First-principles data

Crystal; Space group; System; Method; Calculated smallest direct gap [eV]
Zn3S2Se; Cc; -2.4% uniaxial strain along [100]; DFT-PBEsol; 1.885